Simulation summary

4-atom In cluster on the Ir(111) surface, energetically preferred flat adsorption geometry by r2SCAN+rVV10 → closest In···In contact within the cluster 3.08 Å, shortest bond length to surface Ir 2.71 Å, overall charge state of the cluster from Bader charge analysis 1.77 e, cluster-projected net spin moment, Hirshfeld scheme 0.0 μ_B, metal–support adhesion energy of the whole cluster, with the free cluster held in its adsorbed shape (positive if bound) 10.13 eV
a 3-atom In cluster on Pt(111), lowest heaped or upright form by r2SCAN+rVV10 (remark: the program warned about an electronic state) → closest In···In contact within the cluster 3.02 Å, shortest bond length to surface Pt 2.62 Å, overall charge state of the cluster from Bader charge analysis 1.37 e, cluster-projected net spin moment, Hirshfeld scheme 0.0 μ_B, metal–support adhesion energy of the whole cluster, with the free cluster held in its adsorbed shape (positive if bound) 7.43 eV
a 6-atom In cluster on bare β-Mo2N(001), lowest heaped or upright form by GGA-PBEsol → closest In···In contact within the cluster 2.86 Å, shortest bond length to surface N 2.47 Å, overall charge state of the cluster from Bader charge analysis 0.07 e, cluster-projected net spin moment, Hirshfeld scheme 0.0 μ_B, metal–support adhesion energy of the whole cluster, with the free cluster held in its adsorbed shape (positive if bound) 10.74 eV